First-principles data

With DFT (r2SCAN), we obtain for the (100) surface plane of tetragonal CaMgIn (space group P4/nmm, #129) (4.4 Å thick) a theoretical band gap of 0.00 eV.

With DFT (r2SCAN), we obtain for BaBi3 (space group C2/m) a theoretical band gap of 0.00 eV.